First-principles data

At the DFT (r2SCAN) level, tetragonal Co4 Fe2 Ga1 Si1 [P4/mmm, no. 123] shows a magnetic moment of 1.4 μB/atom.